Simulation summary

## defect complex of an oxygen vacancy and an added fluorine atom near the a-Hf0.5Zr0.5O2/a-SiO2 heterointerface, in the amorphous Hf0.5Zr0.5O2, 0.3 Å away from interface 1
DFT-HSE06 results
remark: one site in one model; includes a wider rearrangement of the stack; its depth differs with its charge; not checked against measurements
binding energy relative to interstitial F 4.8 Å into amorphous SiO2, bound positive, Fermi level at the amorphous Hf0.5Zr0.5O2 conduction band edge: 2.00 eV